Simulation summary

Calculations on tetragonal In4AgTa5 in P4/mmm (on the lattice of Hf5AgIn4) with WC yield a density of states within about 0.2 eV of the Fermi level of 0.626 states/eV per atom.